First-principles data

| crystal | space group | system | functional | remark | result |
|---|---|---|---|---|---|
| Y$_2$CrSbO$_7$ | #74 | point defect Va$_{\mathrm{O}}^{×}$ | DFT-HSE06 | - | net moment change per monovacancy (ΔM$_{vac}$) 0.00 μB |
| Ni$_5$IrGa$_2$(201) | #55 | - | DFT-r2SCAN | - | workfunction 4.83 eV |
| Li$_4$Sr$_3$P$_4$ | #71 | - | DFT-HSE06 | - | computed energy band gap 0.80 eV |
| Mg$_2$Au$_3$ | #139 | - | r2SCAN+rVV10 | - | bulk modulus B 108 GPa |
| Pb$_2$Bi$_2$Po$_2$S$_3$ | #164 | - | optB86b-vdW | - | magnetic moment per atom 0.00 μ_B/atom |
| ordered ZnSnSb$_{1.5}$As$_{0.5}$(001) | #5 | - | r2SCAN+rVV10 | may be polar | surface energy σ 0.71 J m⁻² |
| AgCuCdSiTe$_4$ | #82 | - | DFT-HSE06 | - | computed smallest direct band-gap energy E$_g$,dir 1.17 eV; computed energy gap including spin-orbit interaction 0.94 eV |
| Sr23NiNb4O32 | P1 | - | DFT-r2SCAN | - | density 4.76 g/cm^3; signed distance to the hull of all other phases (positive above) 101 meV/atom; energy of cohesion 5.62 eV atom⁻¹ |
| Sb$_2$Se$_2$S | #166 | point defect Pb$_{\mathrm{Sb}}$ | the study of a defect (r2SCAN+rVV10, against HSE06's band edges) | - | defect formation energy E$_f$ (E$_F$ at midgap, most favorable chemical potentials) -0.10 eV |
| TmNi4In | F-43m | - | DFT-r2SCAN | - | shear modulus G 64 GPa; Young's modulus E 168 GPa |
| BaTeO3 | P21/m | - | HSEsol | - | formation energy per atom -2.01 eV atom⁻¹ |
| Ga$_4$SnBi$_2$Te | #121 | - | r2SCAN+rVV10 | - | bulk modulus B 45 GPa |
| dirubidium tungstate (Rb$_2$WO$_4$) | #12 | - | the study of doping limits (r2SCAN, against HSE06's band edges) | - | p-type doping limit above the VBM 1.59 eV |
| RhCuBe$_2$ | #123 | - | DFT-r2SCAN | - | formation energy per atom -0.46 eV atom⁻¹ |
| VW$_2$MnB$_4$ | #25 | - | DFT-r2SCAN | - | cell volume per atom 9.6 Å³ per atom |
| ordered RhIn$_{0.2}$Al$_{0.8}$ | #123 | - | r2SCAN, from the Fermi surface | - | average plasma frequency ω$_p$ 4.61 eV |